First-principles data

PBEsol gives CuAu-ordered GaAlN2 (P-4m2) (remark: doubtful: it includes the strain energy of another functional's geometry) a ΔE relative to Cm of 7.54 meV per atom.
PBEsol gives orthorhombic CoAg2Cu (Ama2) (ε_[010] = +1%, uniaxial) a DOS within ~0.2 eV of E_F of 0.740 states/eV per atom, a spin polarization ratio near the Fermi energy of -57.00 %, a largest atomic spin magnetic moment of 1.556 μB, an E(ε) − E(0) of 0.388 meV per atom and a uniaxial stress σ (positive in tension) of 0.875 GPa.
WC predicts that trigonal Ti2Nb3CrN6 (P3m1) (ε_[11-20] = +2%, uniaxial) has a computed energy band gap of 0.00 eV.
PBEsol predicts that rhombohedral Li2Ca4HgCd (R-3m) has an a-axis lattice constant of 5.360 Å, a cell length c of 26.30 Å, a crystal density of 3.709 g/cm3 and an average nearest-neighbor distance ⟨d_NN⟩ of 3.260 Å.
PBEsol gives monoclinic YInGaSb3 (C2/m) a mean atomic volume of 25.8 Å³/atom.
LDA gives tetragonal InGaP2 (P-4m2) (cell parameters taken from InAlP2) a computed minimum direct energy gap of 0.890 eV. Experiment gives unstrained Ga0.5In0.5P (alloy, F-43m) a band gap of 1.9 eV (298 K, direct, disordered, lattice-matched to GaAs, spectroscopic ellipsometry).
EAM (force field) gives rhombohedral Ta2WCo9 (R3m) (remark: without LO-TO splitting) a highest phonon wavenumber at q = 0 (without LO–TO splitting) of 295 cm-1.
SevenNet-l3i5+D3(BJ) (machine-learned potential) predicts that monoclinic GaIn2Sb3 (Cc) (remark: without LO-TO splitting) has a highest phonon wavenumber at q = 0 (without LO–TO splitting) of 198 cm-1.